Ge₂Sc₂SeTe₄ in #8 was studied in DFT-PBEsol, where its ρ equals 5.675 g/cc, its mean NN distance equals 2.780 Å, its unit cell dimension a equals 12.87 Å, its unit cell dimension b equals 5.784 Å, its lattice parameter c equals 9.042 Å and its β (conventional cell) equals 134.2 °. Within HSEsol, YBO3 in Pnma (at 3 GPa) is found to have a calculated energy gap of 6.54 eV. Within TPSS, GeSi3C3Sn in Pmm2 (remark: doubtful: it includes the strain energy of another functional's geometry) is found to have an enthalpy of formation of 0.08 eV atom⁻¹. A free-standing 2D crystal of ZrSnSe₄ (+1.6% in-plane biaxial strain) was studied in revPBE, where its density of states within about 0.2 eV of the Fermi energy equals 0.191 states/eV per atom.